## magnesia (space group Fm-3m), Cu_i, charge +2, 1 unpaired electron
DFT (r2SCAN) results
interatomic distance r(Cu–Mg) to the 3rd through 4th closest Mg atoms: 2.36 Å
Cu–Mg stretching force constant for the 3rd to 4th nearest Mg atoms: 6.2 eV/Å²